Computed values

- gas-phase dissociative ionization e⁻ + RhCp(CO)(NMe3) → RhCp(CO)⁺ + NMe3 + 2 e⁻: r2SCAN-D4//ωB97X-D3(BJ) (remark: not checked against measurements) 0 K thermochemical threshold energy 8.31 eV
- amorphous In-Ga-O with In:Ga = 1:5, Ga atom (bonded to 5 O; 2.27 Å from the defect) at interstitial H (charge -1; as a hydroxyl; nearest metals Ga at 2.3 Å, Ga at 2.4 Å, In at 2.6 Å, Ga at 2.8 Å and Ga at 3.0 Å): LAK on r2SCAN geometries (remark: such values missed their lab check; a learned potential made the glass; metals trap two of the electrons, and in HSE06 such forms are almost never as stable as charge +1) ⁷¹Ga NMR quadrupolar coupling parameter C_Q -30.6 MHz
- a-Si$_{3}$N$_{4}$ with an areal density of 4.3 per nm² for NH$_{2}$ and 4.3 per nm² for NH, reaction N-H* + Ru(tmm)(CO)3 → N-Ru(CO)3(tmm·H)* (Ru(tmm)(CO)3 = tricarbonyl(trimethylenemethane)ruthenium) at a full inhibitor layer of butyltrihydroxysilane (bound by Si(nBu)(OH)3 + NH2* → SiC4H11O3* + NH3; 3.4 per nm²), cell footprint 1.16 nm²: HSE06-D3(BJ)//r2SCAN+rVV10 (remark: not checked against measurements; from a constrained structure, not a true saddle; its edge-sharing tetrahedra may be unusually reactive; one patch of a glass that a learned potential made; the slab has a lower form) TS energy relative to separated reactants 4.16 eV, E$_{TS}$ − E$_{IS}$, with the adsorbed state as initial state (IS) 4.69 eV, shift of the transition-state energy by the inhibitor, inhibited less uninhibited surface, each at its best site 3.81 eV
- gas-phase reaction GeMe3(OEt) → GeMe2(OEt) + Me: ωB97M-V//PBE0-D3(BJ) enthalpy of bond dissociation at 298 K 334.6 kJ/mol, reaction free energy at 298 K and 1 bar 284 kJ/mol, reaction free energy at 500 K and 1 bar 250 kJ/mol, reaction free energy at 700 K and 1 bar 215 kJ/mol
- SiH$_{2}$Cl$_{2}$ adsorbed on Si(100)-(2×1) with one NH$_{2}$ and one H per dimer, all NH$_{2}$ on the same side of the row, coverage 0.85 per nm², reacted: split into SiNH4Cl (with NH2 from the surface, unbound) and Cl (on Si), 1 Si-Cl bond opened: ωB97M-V//r2SCAN+rVV10 (remark: not checked against measurements; other products may be lower) reactive adsorption energy from the gas (negative if exothermic) -0.79 eV
- tetragonal (P42/nmc) Hf$_{0.5}$Zr$_{0.5}$O$_{2}$ doped with 6.25 at.% Ti (cation basis), +1% biaxial strain relative to the polar phase's (111) plane, lowest-energy orientation for this phase, one Hf$_{15}$Zr$_{15}$Ti$_{2}$O$_{64}$ SQS cell: r2SCAN+rVV10 crystal volume per cation-sublattice site 33.35 Å3, in-plane film stress, averaged over the two in-plane directions (tensile > 0) -0.4 GPa
- monoclinic Ga$_{2}$O$_{3}$, N$_\text{O}$–Ti$_\text{Ga}$ center, lowest formation energy configuration for each q: r²SCAN (remark: the pair may not be bound; not checked against measurements) algebraically smallest eigenvalue of P$_{ij}$, the elastic dipole tensor, in the +2 charge state with E$_{F}$ at the valence-band edge (positive if the crystal expands) -4.0 eV, median eigenvalue of P$_{ij}$ for q = +2 and E$_{F}$ = E$_{v}$ (positive = lattice expansion) 7.7 eV, maximum principal elastic dipole, charge +2, E$_{F}$ − E$_{VBM}$ = 0 (positive for expansion) 10.5 eV
- amorphous In-Ga-Zn oxide (In:Ga:Zn = 2:3:1), O atom (bonded to 2 Ga and 1 Zn at 1.81 to 1.95 Å), defect-free, quenched sample 2: r2SCAN with semicore states (remark: such values missed their lab check; a learned potential made the glass) ¹⁷O QCC (C_Q) 4.21 MHz
- the reaction NbCp(CO)4* → Nb(cyclo[CCHCHCHCH])(CO)4* + H* on Si-terminated NbSi2(10-12): optB88-vdW//rev-vdW-DF2 (remark: this method puts whole depositions too far uphill; the surface itself rearranges) reaction energy relative to isolated adsorbed species, without coadsorbate interactions -0.32 eV
- gaseous B(OMe)3: PBE0-D3(BJ) molecular dipole moment 0.00 D, HOMO energy, E$_{HOMO}$ -8.16 eV, calculated frontier orbital energy gap 8.04 eV, zero-point vibrational energy 350.1 kJ/mol, absolute entropy at 298 K (standard state) 385 J/(mol K), harmonic IR peak position of the most intense band 1401 1/cm
- Ru(0001)-p(2×2)-O (θ = 1/4, hcp sites), Si atom (in C2H6NSi; bonded to N, and to 3 Ru of the surface) of reacted SiH3(NMe2) (split into C2H7NSi (on Ru) and 2 × H (on Ru)), at a coverage of 0.99/nm²: r2SCAN on r2SCAN+rVV10 geometries (remark: other products may be lower) ground-state QTAIM charge of Si 1.84 e, final-state Bader charge of Si, including the core-hole charge 0.95 e, Bader electron gain ΔN of the adsorbate in response to core ionization (overestimates the transferred charge) 1.73
- bare Mo(110), one impact of a neutral 25 eV Ar atom, incident along the normal, on a line that passes 1.56 Å from Mo at the top and 1.68 Å from Mo at the top, slab at 0 K, depths below the host's highest atom, negative above it: r2SCAN molecular dynamics (remark: one trajectory, not a mean) ΔE$_{pot}$(t = 49.7 fs) 11.49 eV, ΔE$_{pot}$(t = 118.2 fs) 16.60 eV, ΔE$_{pot}$(t = 139.9 fs) 17.32 eV, ΔE$_{pot}$(t = 160.2 fs) 15.43 eV, ΔE$_{pot}$(t = 199.8 fs) 12.90 eV, ΔE$_{pot}$(t = 244.9 fs) 9.75 eV